First-principles data

compound & symmetry & theory & σ$_{abs}$/V for a small spherical nanoparticle in water at λ = 400–700 nm [μm²/μm³] & σ$_{abs}$/V for a small spherical nanoparticle in water at λ = 700–1350 nm [μm²/μm³] \\
\hline
Zr2TiC3 & P-3m1 & r2SCAN & 14 & 6.2 \\